monoclinic Bi2Si2O7 (C2/m, monoclinic), (110) slab, d_slab = 11.1 Å / HSE06 / mean distance to the nearest neighbour 1.732 Å / distance between the film's outermost nuclei 9.511 Å / shortest distance between two atoms 1.590 Å
SrCoGe2O6 (C2/c), (001) surface, 5.3 Å film / HSE06 / mean distance to the nearest neighbour 1.821 Å / distance between the film's outermost nuclei 4.656 Å / shortest distance between two atoms 1.699 Å
hexagonal Pt3Pd (P6_3/mmc, hexagonal), (0001) slab, d_slab = 7.0 Å / r2SCAN / mean distance to the nearest neighbour 2.734 Å / distance between the film's outermost nuclei 4.840 Å / shortest distance between two atoms 2.731 Å
Nb3B4 (Immm), (100) surface, 6.3 Å film / r2SCAN / mean distance to the nearest neighbour 2.030 Å / distance between the film's outermost nuclei 4.652 Å / shortest distance between two atoms 1.760 Å
Sc3Pd2 (P4/mbm), (100) surface, 3.6 Å film / r2SCAN / mean distance to the nearest neighbour 2.608 Å / distance between the film's outermost nuclei 2.349 Å / shortest distance between two atoms 2.577 Å
rhombohedral Y4N3 (R-3m, rhombohedral), (11-20) slab, d_slab = 5.2 Å / r2SCAN / mean distance to the nearest neighbour 2.219 Å / distance between the film's outermost nuclei 3.730 Å / shortest distance between two atoms 2.099 Å
monoclinic PtAgO2 (C2/m, monoclinic), (110) slab, d_slab = 8.8 Å / r2SCAN / mean distance to the nearest neighbour 2.003 Å / distance between the film's outermost nuclei 7.980 Å / shortest distance between two atoms 1.890 Å
EuZnSbF, thin (100)-oriented layer, thickness ≈ 8 Å, Bi substituted for the outermost Sb / PBEsol / mean distance to the nearest neighbour 2.528 Å / height between the outermost atoms 7.325 Å / distance from a replaced site to the nearest atom of the rest of the film 2.652 Å
Au8Ag3, (100) film, about 13 Å thick ({510} on the underlying cubic axes), with Pt for the outermost Au / PBEsol / mean distance to the nearest neighbour 2.791 Å / height between the outermost atoms 12.08 Å / distance from a replaced site to the nearest atom of the rest of the film 2.650 Å
Y2C, thin (11-20)-oriented layer, thickness ≈ 7 Å, Lu substituted for the outermost Y / PBEsol / mean distance to the nearest neighbour 2.252 Å / height between the outermost atoms 5.134 Å / distance from a replaced site to the nearest atom of the rest of the film 2.238 Å
CaFeNiAs2, thin (100)-oriented layer, thickness ≈ 8 Å, P substituted for the outermost As / PBEsol / mean distance to the nearest neighbour 2.353 Å / height between the outermost atoms 6.554 Å / distance from a replaced site to the nearest atom of the rest of the film 2.103 Å
rhombohedral BeHgZn2S4 (R3m, rhombohedral), (11-20) slab, d_slab = 9.4 Å / HSE06 / mean distance to the nearest neighbour 2.242 Å / distance between the film's outermost nuclei 8.675 Å / shortest distance between two atoms 2.012 Å
tetragonal ScTi4Rh5 (P4/mmm, tetragonal), (110) slab, d_slab = 8.4 Å / r2SCAN / mean distance to the nearest neighbour 2.575 Å / distance between the film's outermost nuclei 6.761 Å / shortest distance between two atoms 2.444 Å
La7Bi3N2 (Cmmm), (010) surface, 12.7 Å film / r2SCAN / mean distance to the nearest neighbour 2.729 Å / distance between the film's outermost nuclei 10.16 Å / shortest distance between two atoms 2.262 Å
hexagonal MoPt3Ni3 (P6_3/m, hexagonal), (0001) slab, d_slab = 10.7 Å / r2SCAN / mean distance to the nearest neighbour 2.524 Å / distance between the film's outermost nuclei 8.704 Å / shortest distance between two atoms 2.462 Å
trigonal VMo2CrN4 (P3m1, trigonal), (11-20) slab, d_slab = 6.9 Å / r2SCAN / mean distance to the nearest neighbour 1.986 Å / distance between the film's outermost nuclei 5.632 Å / shortest distance between two atoms 1.871 Å